Compound  System  Functional  Remark  Change in the ferromagnetic slab's spin moment on coating [μB per molecule]
clean cobalt (0001) surface  ordered monolayer of the phosphonic acid C8H19O3P (R-PO(OH)2 → RPO3* + H2, R = octyl), 1-molecule cell, 4.76 molecules/nm²  rev-vdW-DF2  not checked against measurements; uncertain by about 0.2 μB  0.6